A Si atom (bonded to 1 H at 1.50 Å and 3 Si at 2.36 to 2.43 Å; bonded to the added H; 0.8 Å into the Si from the interface) at an O vacancy with added H (charge +1; 0.1 Å into the Si from the interface) in a stack of Si4O5N2/Si(001) was studied in HSE06 ΔSCF (remark: atoms' shifts narrowly missed their lab check; one small model of the interface; the frozen core made Si's shifts 12% too large in test molecules), where its core-level Si 2p binding-energy shift (relative to the mean line inside the Si without the defect) equals 0.76 eV.
Within HSE06 ΔSCF, a Si atom (bonded to 2 Si at 2.35 to 2.37 Å, 1 Ge at 2.39 Å and 1 Sb at 2.56 Å; bonded to the added Sb; 1.8 Å into the Si0.75Ge0.25 from the Si0.75Ge0.25/SiO2 interface at the channel's upper face) at a Si dangling bond (backed by one Ge, one O and one Si) with Sb in place of the Si (charge 0; 0.3 Å into the Si0.75Ge0.25 from the Si0.75Ge0.25/SiO2 interface at the channel's upper face) in a stack of HfO2/SiO2 on strained Si0.75Ge0.25(001) lattice-matched in plane to Si (remark: atoms' shifts narrowly missed their lab check; one small model of the interface; the alloy is an ordered stand-in; the frozen core made Si's shifts 12% too large in test molecules) is found to have a core-level Si 2p binding-energy shift (relative to the mean line inside the Si0.75Ge0.25 without the defect) of -0.09 eV.
Within HSE06 ΔSCF, a Si atom (bonded to 4 C at 1.74 to 1.90 Å; 2.8 Å from the defect's centre; 3.7 Å into the 4H-SiC from the interface at the Si face (0001) of 4H-SiC) at a Si vacancy (charge +1; spin moment 1 μB; 5.8 Å into the 4H-SiC from the interface at the Si face (0001) of 4H-SiC) in a stack of SiO2/4H-SiC stack with (0001) and (000-1) interfaces (remark: atoms' shifts narrowly missed their lab check; one small model of the interface; the mean of any spin-split line; atoms move off their sites; the frozen core made Si's shifts 12% too large in test molecules) is found to have a core-level Si 2p binding-energy shift (relative to the same atom without the defect) of 0.53 eV.
Within r²SCAN ΔSCF on HSE06 geometries, a Si atom (bonded to 3 O at 1.60 to 1.64 Å and 1 Si at 2.42 Å; 1.2 Å from the defect's centre; 1.8 Å into the amorphous SiO2 from the interface) at an O vacancy (charge 0; 0.6 Å into the amorphous SiO2 from the interface) in a stack of SiO2 on the (110) surface of Si0.75Ge0.25 constrained in plane to the silicon lattice (remark: atoms' shifts narrowly missed their lab check; one small model of the interface; the frozen core made Si's shifts 12% too large in test molecules) is found to have a core-level Si 2p binding-energy shift (relative to the same atom without the defect) of -0.77 eV.